First-principles data

Compound; Symmetry; Case; Method; Result
LiAuO; No. 139; -; DFT (PBE); "mass density 8.786 g/cc; mean NN distance 2.022 Å; unit-cell parameter a 9.190 Å; lattice parameter c 3.937 Å; average nearest-neighbor distance at the 2-coordinate Au site 2.084 Å"
SnGeSi2O8; No. 143; (0001) in-plane biaxial strain of +2.4%; HSE06@PBE; calculated band gap Eg 5.32 eV